{"formula": "BeFe2(TeO3)4", "sg": "Cc", "xc": "r2SCAN+U", "total magnetic moment per atom [μ_B/atom]": 0.0}
{"formula": "Li3AlCrN4", "sg": "P-42m", "xc": "DFT (r2SCAN)", "calculated direct gap Eg^dir [eV]": 1.29}
{"formula": "LiCo₂CrO₄", "sg": "P2/c", "xc": "r2SCAN+U", "cell volume per atom [Å³/atom]": 9}
{"formula": "Pb₂YbF₆", "sg": "P6̄2m", "xc": "DFT (r2SCAN)", "remark": "the magnetic order is undecided", "largest atom-resolved magnetic moment [μ_B]": 0.41, "magnetisation μ0M [T]": 0.04, "unsigned degree of spin polarisation at EF [%]": 90, "energy change from FM to the most stable non-FM ordering [meV per magnetic atom]": 0.0}
{"formula": "BaSrTiO₄", "sg": "C2/m", "xc": "hybrid DFT (HSE06)", "calculated direct gap Eg^dir [eV]": 5.58}
{"formula": "RbVHSe", "sg": "P4/mmm", "xc": "r2SCAN+rVV10", "energy change from FM to the most stable non-FM ordering [meV per magnetic atom]": -438}
{"formula": "La3Lu4YO12", "sg": "Pm", "xc": "PBEsol, quasi-harmonic to first order", "mean linear thermal expansivity at 300 K calculated with the PBEsol functional [×10⁻⁶ K⁻¹]": 8.2, "mean linear CTE (300–1000 K, PBEsol) [×10⁻⁶ K⁻¹]": 9.2, "GGA-PBEsol mean Grüneisen coefficient at 300 K": 1.50, "PBEsol thermal pressure coefficient at 300 K [MPa/K]": 3.68}
{"formula": "YMg₃Pt₃Sn₂", "sg": "Amm2", "xc": "DFT (PBE)", "crystallographic density Dx [g/cc]": 8.87, "energy above the lowest-energy combination of other phases [meV atom⁻¹]": 49, "cohesive energy [eV atom⁻¹]": 4.27, "DOS at the Fermi level [per eV per atom]": 0.49}
{"formula": "TlSn₂IrS₆", "sg": "C2/m", "case": "start: r²SCAN", "xc": "G0W0 from r2SCAN", "minimum direct gap from r²SCAN-based G₀W₀ [eV]": 2.29, "minimum direct gap minus fundamental gap from G0W0 on top of r2SCAN [eV]": 0.39}
{"formula": "PbPtCl₆", "sg": "R3̄", "xc": "r2SCAN+rVV10", "crystallographic density Dx [g/cc]": 5.08, "energy above the lowest-energy combination of other phases [meV atom⁻¹]": 59, "cohesive energy [eV atom⁻¹]": 3.08}
{"formula": "Al₄Sb₃As", "sg": "I4̄2m", "xc": "r2SCAN+rVV10", "crystallographic density Dx [g/cc]": 4.15, "energy above the lowest-energy combination of other phases [meV atom⁻¹]": 16, "cohesive energy [eV atom⁻¹]": 3.62}
{"formula": "Ba₃SrNd₂Zn₁₂", "sg": "Imm2", "xc": "DFT (r2SCAN)", "crystallographic density Dx [g/cc]": 5.85, "DOS at the Fermi level [per eV per atom]": 0.733}
{"formula": "NiTcO₃", "sg": "R3̄", "xc": "r2SCAN+U", "cell volume per atom [Å³/atom]": 11}
{"formula": "Cd3FeSe4", "sg": "P-4m2", "xc": "hybrid DFT (HSE06)", "calculated electronic band gap [eV]": 1.8}
{"formula": "CdP₂O₆", "sg": "P2₁2₁2₁", "xc": "DFT (r2SCAN)", "total magnetic moment per atom [μ_B/atom]": 0.0}
{"formula": "CsCuMgF₆", "sg": "Imma", "xc": "DFT (PBE)", "cell volume per atom [Å³/atom]": 16}
{"formula": "UIr₂As₂", "sg": "P4/nmm", "xc": "DFT (PBE)", "total magnetic moment per atom [μ_B/atom]": 0.0}
{"formula": "NaZn₂InS₄", "sg": "R3̄m", "xc": "DD-RSH-CAM with spin-orbit coupling", "calculated electronic band gap [eV]": 3.8}
{"formula": "LiBa₂Rh", "sg": "Fm3̄m", "xc": "r2SCANh", "calculated electronic band gap [eV]": 0.0}
{"formula": "CsRbPtAs₂", "sg": "Cmcm", "xc": "hybrid DFT (HSE06)", "calculated direct gap Eg^dir [eV]": 1.69}
{"formula": "HgAl₂Te₄", "sg": "I4̄2m", "xc": "HSEsol", "total magnetic moment per atom [μ_B/atom]": 0.0}
{"formula": "RbCr2Cl6", "sg": "Cm", "xc": "r2SCAN+U+rVV10", "crystallographic density Dx [g/cc]": 2.67, "energy above the lowest-energy combination of other phases [meV atom⁻¹]": 52}
{"formula": "CaSnO₂(OH)₂", "sg": "P2₁/c", "xc": "r2SCAN+rVV10", "B0 [GPa]": 132}
{"formula": "FeHfTa₄O₁₃", "sg": "Cm", "xc": "DFT (PBE)", "ΔHf [eV atom⁻¹]": -2.7}